Relaxed structures from a DFT study of Al(CH3)3Cl adsorbed on Cu(111)

They can include metastable forms and reference structures, such as a clean host or a free molecule. Learned potentials proposed many of the starting structures, and made any amorphous part.

A slab (AlC3ClCu64H9), relaxed in rev-vdW-DF2 with the first 32 atoms held:
78
Lattice="10.2041 0 0 -5.102 8.837 0 0 0 25" pbc="T T F"
Cu 1.276 0.736 6
Cu 3.826 0.736 6
Cu 6.378 0.736 6
Cu 8.929 0.736 6
Cu 0 2.946 6
Cu 2.551 2.946 6
Cu 5.102 2.946 6
Cu 7.653 2.946 6
Cu -1.276 5.155 6
Cu 1.275 5.155 6
Cu 3.826 5.155 6
Cu 6.378 5.155 6
Cu -2.551 7.364 6
Cu 0 7.364 6
Cu 2.551 7.364 6
Cu 5.102 7.364 6
Cu 0 0 8.083
Cu 2.551 0 8.083
Cu 5.102 0 8.083
Cu 7.653 0 8.083
Cu -1.276 2.209 8.083
Cu 1.275 2.209 8.083
Cu 3.826 2.209 8.083
Cu 6.378 2.209 8.083
Cu -2.551 4.418 8.083
Cu 0 4.418 8.083
Cu 2.551 4.418 8.083
Cu 5.102 4.418 8.083
Cu -3.827 6.628 8.083
Cu -1.276 6.628 8.083
Cu 1.276 6.628 8.083
Cu 3.826 6.628 8.083
Cu -0.031 1.496 10.145
Cu 2.518 1.489 10.142
Cu 5.069 1.492 10.146
Cu 7.626 1.491 10.14
Cu 3.797 3.702 10.141
Cu 6.347 3.703 10.143
Cu 5.071 5.912 10.14
Cu -3.862 8.116 10.139
Cu -1.312 8.12 10.138
Cu 3.793 8.114 10.149
Cu -1.302 3.708 10.161
Cu 1.241 3.706 10.155
Cu -2.567 5.902 10.169
Cu -0.031 5.902 10.161
Cu 2.502 5.907 10.18
Cu 1.253 8.117 10.15
Cu 1.24 0.753 12.201
Cu 3.786 0.768 12.207
Cu 6.34 0.777 12.191
Cu 8.891 0.758 12.197
Cu -0.039 2.923 12.195
Cu 2.534 2.954 12.188
Cu 5.066 2.97 12.21
Cu 7.599 2.959 12.19
Cu 1.258 5.177 12.241
Cu 3.805 5.17 12.197
Cu 6.329 5.177 12.207
Cu -2.605 7.399 12.198
Cu -0.045 7.423 12.157
Cu 2.527 7.402 12.232
Cu 5.069 7.386 12.204
Cu -1.344 5.188 12.254
H 2.139 7.673 14.247
Cl 0.001 4.78 14.282
H -0.753 8.227 14.364
H 2.939 6.213 14.956
C 2.325 7.1 15.192
H -1.92 7.407 15.435
C -0.919 7.868 15.405
H 2.93 7.766 15.829
Al 0.531 6.612 15.916
H -0.95 8.773 16.036
H 1.146 4.742 17.6
C 0.421 5.571 17.581
H -0.581 5.142 17.735
H 0.637 6.21 18.453
